DFT results

## Tl3VSeS3 (R3m)
MACE-MPA-0 (machine-learned potential) results
energy of formation: -0.60 eV/atom

## PbSnO2 (lead tin oxide) (Pmma), 2D sheet, number of layers: 1
r2SCAN+rVV10 results
energy of formation: -1.30 eV/atom

## CsInTe3 (P21/c)
PBEsol results
energy of formation: -0.53 eV/atom

## B6As (R-3m)
r2SCAN results
remark: doubtful: it includes the strain energy of another functional's geometry
energy of formation: -0.21 eV/atom

## TiNbO4 (Cmmm)
r2SCAN results
energy of formation: -3.04 eV/atom

## rock-salt VC (Fm-3m)
revPBE results
remark: doubtful: it includes the strain energy of another functional's geometry
energy of formation: -0.47 eV/atom
experimental value: formation enthalpy = -102.6 kJ/mol (298 K)

## SnPtSe2S2, 2D sheet
LDA results
remark: doubtful: it includes the strain energy of another functional's geometry
energy of formation: -0.41 eV/atom

## Sc3AlN4 (scandium aluminum nitride) (Pm-3m)
MACE-MPA-0 (machine-learned potential) results
energy of formation: -1.67 eV/atom